When the gas-phase dissociation ZrMeCl⁺ → ZrMe⁺ + Cl is calculated with ωB97M-V//ωB97X-D3(BJ) (remark: not checked against measurements), the energy change on dissociation at 0 K is 4.74 eV. We ran ωB97M-V//ωB97X-D3(BJ) on the gas-phase dissociation W(NtBu)(NMe2)⁻ → W(NtBu) + NMe2⁻ (remark: not checked against measurements; a ground state's spin is unsure) and found that its energy change on dissociation at 0 K is 4.08 eV. We ran ωB97M-V//ωB97X-D3(BJ) on the gas-phase dissociation InMeF(dmp)⁺ → InMe(dmp)⁺ + F (dmp: 3-dimethylaminopropyl) (remark: not checked against measurements) and found that its energy change on dissociation at 0 K is 2.66 eV. We ran ωB97M-V//ωB97X-D3(BJ) on the gas-phase dissociation BF3(py)⁻ → BF2(py)⁻ + F (py: pyridine) (remark: not checked against measurements) and found that its energy change on dissociation at 0 K is 6.24 eV.